According to SCAN, Ge substituting for In in zinc-blende InSb (F-43m) (1 in 16) (remark: doubtful: it includes the strain energy of another functional's geometry) has a substitution energy of 0.96 eV.

At the r2SCAN level, a (100) slab of CoMnSn4 (I422) (9.6-Å-thick slab) (remark: doubtful) shows a surface energy of 0.74 J/m2.

At the SevenNet-l3i5 (machine-learned potential) level, MoN3Y (Pmc21) shows a bulk modulus of 104 GPa.

At the r2SCAN+D3(BJ)-ATM level, Ti2S2SeTe (Pm) shows a density of states within about 0.4 eV of the Fermi level of 0.580 states/eV per atom.

At the SOGGA level, AuBa5Rh2 (Fmmm) shows a density of states within about 0.4 eV of the Fermi level of 0.663 states/eV per atom.

At the PBEsol level, a neutral vacant copper site in CaCu4Rh (F-43m) (24-atom simulation cell, with respect to the elemental phases) shows a defect formation energy of 1.08 eV.

At the HSE06+D3(BJ) level, a sheet of Pd5SnTe2 (I4/mmm) (1-layer-thick film) (remark: doubtful) shows a work function of 4.56 eV.

At the r2SCAN level, a neutral Rh-on-Sn antisite (7-fold site) in Rh3Sn7 (Im-3m) (40-atom cell, Rh-rich) (remark: doubtful) shows a defect formation energy of -0.50 eV.

At the SOGGA level, a (101) slab of BiF2Sr2 (I4/mmm) (3.9-Å-thick slab) (remark: doubtful: it includes the strain energy of another functional's geometry) shows a surface energy of 0.59 J/m2.

At the DD-RSH-CAM level, neutral interstitial fluorine in ordered Sr0.5Ca0.5Ga2O4 (Imm2) (28-atom supercell) (remark: doubtful) shows a calculated widest gap near the Fermi level of 5.356 eV.

At the HSEsol level, Al3Ni2Ru3Ti2 (P4mm) shows a density of states within about 0.4 eV of the Fermi level of 0.221 states/eV per atom.

According to HSE12s, a (010) slab of AgCaLaTe3 (P21/m) (8.7-Å-thick slab) (remark: doubtful: it includes the strain energy of another functional's geometry) has a surface energy of 0.67 J/m2.

At the HSE06 level, Pd5SnSi (P4/mmm) shows a density of states within about 0.4 eV of the Fermi level of 0.159 states/eV per atom.

According to r2SCAN, CdCs2F4 (I4/mmm) (remark: doubtful) has a hole mass (harmonic mean over directions) of 1.077 m_e.

According to SevenNet-0 (machine-learned potential), AgAl8Au6CuLa4 (I-42m) has an energy of formation of -0.71 eV/atom.

According to PBEsol, Na2LiLu3Rh3Sb3 (Imm2) (remark: doubtful: the gap is so narrow that the bands may be inverted) has a hole mass (harmonic mean over directions) of 0.208 m_e.

At the HISS level, a (110) slab of KNaRbSb (F-43m) (14.4-Å-thick slab) shows an electron affinity of 1.46 eV.

According to r2SCAN+SOC, a cadmium-for-palladium substitution (11-fold site) in Pd6Si4Zr (P-6m2) (1 of 36 replaced) has a density of states within about 0.4 eV of the Fermi level of 0.369 states/eV per atom.

According to HISS+SOC, a (110) slab of HgMgTlY (F-43m) (12.7-Å-thick slab) (remark: doubtful: it includes the strain energy of another functional's geometry) has a surface energy of 0.78 J/m2.

According to r2SCAN, Sn4Sr (Cmcm) has a density of states within about 0.2 eV of the Fermi level of 0.469 states/eV per atom.

According to PBEsol, manganese at a substitutional site in niobium (Im-3m) (1 of 54 replaced) has a density of states within about 0.4 eV of the Fermi level of 1.323 states/eV per atom.

At the HISS level, ordered Hf1.5Zr0.5Mn (P4/mmm) shows a density of states within about 0.4 eV of the Fermi level of 0.588 states/eV per atom.

According to HSE12s+SOC, a (100) slab of H2PdZr2 (I4/mmm) (6.3-Å-thick slab) has a calculated band gap of 0.00 eV.

At the MVS level, a germanium-for-phosphorus substitution (site 2 of 2) in BaH2O14P4Si (P-1) (1 of 8 replaced) shows a net spin moment of the cell of 1.003 μB and a largest spin moment on one atom of 0.705 μB.

At the PBEsol level, a (11-20) slab of BiGeNaTe3 (P3m1) (8.6-Å-thick slab) shows a calculated band gap of 0.89 eV.

At the PET-OMAD-S (machine-learned potential) level, a neutral vacant copper site (site 2 of 3) in Bi8Cu3La4 (P-4m2) (30-atom simulation cell, with respect to the elemental phases) shows a defect formation energy of -0.03 eV.

At the PBEsol level, a neutral palladium antisite on the iron site in Fe4Pd3Pt (Cmmm) (32-atom simulation cell, with respect to the elemental phases) shows a defect formation energy of -0.03 eV.

At the r2SCAN+SOC level, a neutral gold antisite on the indium site in Au3In4 (I-43d) (28-atom supercell) (remark: doubtful) shows a density of states within about 0.4 eV of the Fermi level of 0.282 states/eV per atom.

At the PBEsol level, ordered Mg0.5Cd0.5Se0.5Te0.5 (I212121) shows an energy of formation of -0.73 eV/atom.

According to r2SCAN, a neutral Pt vacancy (next to 8 Pt and 4 Zn) in Pt6ZnSb (P4/mmm) (32-atom cell) has a density of states within about 0.4 eV of the Fermi level of 0.497 states/eV per atom.

At the vdW-DF-cx level, neutral interstitial hydrogen in Ca6Se8Zr (Fm-3m) (30-atom supercell) (remark: doubtful) shows a net spin moment of the cell of 0.450 μB and a largest spin moment on one atom of 0.125 μB.

At the r2SCAN level, a (101) slab of AuV8 (I4/mmm) (11.6-Å-thick slab) shows a mean distance to the nearest neighbour of 2.460 Å, a distance between the film's outermost nuclei of 10.16 Å and a shortest distance between two atoms of 2.259 Å.